Computed values

Q: What does r²SCAN give for a neutral vacancy on the Cr sublattice (VCr) in Cr₅B₃ (chromium boride) in I4/mcm (Wyckoff 4c, x = 0, y = 0, z = 0, chromium-rich)?
A: The defect formation energy is 1.81 eV.

Q: What does r2SCAN with HSE06 band edges give for a vacancy on the Al sublattice (VAl) in InAlN₂ (indium aluminum nitride) in I4̄2d?
A: The (+2/+3) defect level above the top of the valence band is 0.96 eV, the (+2/+3) defect level below the bottom of the conduction band is 1.58 eV, the (+1/+2) defect level above the top of the valence band is 1.21 eV, the (+1/+2) defect level below the bottom of the conduction band is 1.32 eV, the (−2/−1) defect level above the top of the valence band is 2.29 eV and the (−2/−1) defect level below the bottom of the conduction band is 0.24 eV.